Computed values

With r2SCAN meta-GGA, we obtain for MgPt2Bi (Fm-3m) a bulk elastic modulus of 127 GPa. With DFT (PBE), we obtain for Mg5Be2B12 (P6/mmm) a bulk elastic modulus of 143 GPa. With r2SCAN meta-GGA, we obtain for NiBeSi (Pnma) (no spin) a bulk elastic modulus of 178 GPa. With r2SCAN+rVV10, we obtain for K2HgBr4 (potassium tetrabromomercurate(II)) (Fd-3m) a bulk elastic modulus of 19 GPa. Calculations on Gd2Ir6Be11 intermetallic (R-3m) with r2SCAN meta-GGA yield a bulk elastic modulus of 162 GPa. With r2SCAN meta-GGA, we obtain for Mn3GeC (Pm-3m) a bulk elastic modulus of 100 GPa. Calculations on Sc2Zr2NbGa3 intermetallic (I4/m) with DFT (PBE) yield a bulk elastic modulus of 103 GPa. With DFT (PBE), we obtain for GaAlN2 (I-42d) a bulk elastic modulus of 183 GPa. Calculations on the thallium europium iodide TlEuI3 (Cmcm) with r2SCAN+rVV10 yield a bulk elastic modulus of 20 GPa. With r2SCAN meta-GGA, we obtain for the titanium tantalum nitride TiTaN2 (I41/amd) a bulk elastic modulus of 326 GPa. Calculations on the barium scandium rhenium oxide Ba2ScReO6 (Fm-3m) with r2SCAN meta-GGA yield a bulk elastic modulus of 166 GPa. With r2SCAN meta-GGA, we obtain for PbGd2O2 (I4/mmm) a bulk elastic modulus of 63 GPa.